Simulation summary

## (001)-oriented monoclinic HfO2 after surface hydroxylation (7.6 × 10¹⁴ OH/cm² in bridging sites), surface Hf atom (bonded to 6 O, and to F of the adsorbate; 1.1 Å below the adsorbate-free surface's top heavy atom) beside intact adsorbed XeF2, coverage = 0.95/nm2
r2SCAN+rVV10 results
remark: at best metastable, as a reacted form is lower
shortest bond length Hf-O: 1.98 Å
longest bond length Hf-O: 2.23 Å
bond length Hf-F (to the adsorbate): 2.35 Å